| Formula | Symmetry | System | Functional | Remark | Result |
|---|---|---|---|---|---|
| W2AlInO8 | P-3m1 | - | DFT (LDA) | - | electron effective mass m* 2.10 m_0 |
| Ba3Zn3Ga | P-1 | substitutional Sr on the Ba site (Sr_Ba) (7-fold site), 1 in every 12 substituted | hybrid DFT (HSE06) | doubtful: it relaxed to a cell whose proportions differ from the given one's by over 8% | density of states within about 0.4 eV of the Fermi energy 0.693 states/eV per atom |